Simulation summary

Compound	Symmetry	Case	Theory	Result
trigonal In$_2$AlN$_3$	P3m1	P = 10 GPa	PET-OMAD-S (machine-learned potential)	Tr(κ$_L$)/3 at 300 K 55.53 W/(m·K); in-plane (⊥ c) lattice thermal conductivity at 300 K 65.08 W/(m·K); lattice thermal conductivity κ$_L$ along c at 300 K 36.45 W/(m·K); lattice thermal conductivity (κ$_{xx}$ + κ$_{yy}$ + κ$_{zz}$)/3 at 300 K with one isotope per element 55.86 W/(m·K)
tetragonal CuPS$_3$	P4$_2$/mnm	+1.2% [001] uniaxial strain	DFT-PBEsol	elastic strain energy 0.526 meV atom⁻¹; σ$_{uniaxial}$ (tensile > 0) 0.698 GPa